{"formula": "tetragonal Al2 Ca1 Te4", "sg": "P4/nbm, #125", "xc": "HSE06+SOC", "undoped conductivity σ along lattice vector a divided by scattering time τ at 900 K [×10¹⁸ per Ω m s]": 6.4e-05, "relaxation-time-normalized electrical conductivity of the undoped crystal parallel to the c axis at 900 K [×10¹⁸ per Ω m s]": 9.9e-05}
{"formula": "rhombohedral F6 Mo1 Zn1", "sg": "R-3, #148", "xc": "r2SCAN+U", "net spin moment [μB/atom]": 0.25}
{"formula": "rhombohedral Cs1 F3 Ni1", "sg": "R-3m, #166", "case": "T = 300 K", "xc": "r2SCAN+U", "κ_ph ∥ a [W/(m·K)]": 1.9, "κ_L along b [W/(m·K)]": 1.9, "phonon thermal conductivity parallel to c [W/(m·K)]": 2.5}
{"formula": "monoclinic Bi1 F1 O2 Sr1", "sg": "P2_1/m, #11", "xc": "r2SCAN meta-GGA", "remark": "without LO-TO splitting", "highest phonon wavenumber at q = 0 (without LO–TO splitting) [cm^-1]": 626}